Calculated properties

Al2As3B in P3m1, No. 156 (uniaxial strain ε = +1% along [0001]) was studied in MS2, where its elastic strain energy equals 1.148 meV/atom and its uniaxial stress σ (positive in tension) equals 1.860 GPa.

Within PET-MAD-S 1.6 (machine-learned potential), ClCs5F4 in C2/m, No. 12 (under +2.25% shear between [100] and [010]) is found to have an elastic strain energy of 0.771 meV/atom and a shear stress σs of 0.356 GPa.